Mg2Ge2SbPAs2 in P1, no. 1
functional: r2SCAN-L
remark: doubtful: it includes the strain energy of another functional's geometry
E_f: -0.27 eV atom⁻¹

SnZnGeO5 in C2/c, no. 15
functional: vdW-DF-cx
remark: doubtful: it includes the strain energy of another functional's geometry
E_f: -1.66 eV atom⁻¹

K2Ca2SbBi in P4mm, no. 99
functional: PET-OMAD-S (machine-learned potential)
E_f: -0.76 eV atom⁻¹

Zn2HgMg2Te5 in I-4m2, no. 119
functional: r2SCAN
E_f: -0.67 eV atom⁻¹

AlGaIn2O4 in I-4, no. 82
functional: PBEsol
E_f: -1.71 eV atom⁻¹

AlTlPAs in I41md, no. 109
functional: PET-MAD-S 1.6 (machine-learned potential)
E_f: 0.00 eV atom⁻¹

BiSrK in P4/nmm, no. 129
functional: r2SCAN
E_f: -0.85 eV atom⁻¹

ReVMo2Te8 in Imm2, no. 44
functional: r2SCAN+rVV10
E_f: -0.26 eV atom⁻¹